{"compound": "silicon-I", "system": "B_{Si}–Mn_{i} center, charge 0, spin 2, about Cs symmetry, nucleus: Si with 4 Si at 2.35 to 2.42 Å and 1 Mn at 2.81 Å, 2.81 Å from the atom with the most spin, mean of 2 alike", "method": "r²SCAN on HSE06 geometries", "spin density integrated over the atom's Voronoi cell [electrons]": -0.008}
{"compound": "4H-silicon carbide", "space_group": "P63mc", "system": "O_{C}–O_{i} center, 4H polytype, charge +1, spin 1/2, on the hexagonal site of C, about Cs symmetry, nucleus: Si with 3 C at 1.87 to 1.89 Å, with the most spin", "method": "DD-PBE0 on HSE06 geometries", "remark": "this charge is never the stable one", "spin density integrated over the atom's Voronoi cell [electrons]": 0.452}
{"compound": "monoclinic hafnia", "space_group": "P21/c", "system": "Al_{Hf}–H_{i} center, charge -1, spin 1/2, about C1 symmetry, nucleus: Hf with 7 O at 2.06 to 2.28 Å, 3.27 Å from the atom with the most spin", "method": "DD-PBE0 on HSE06 geometries", "remark": "this charge is never the stable one", "spin density integrated over the atom's Voronoi cell [electrons]": 0.098}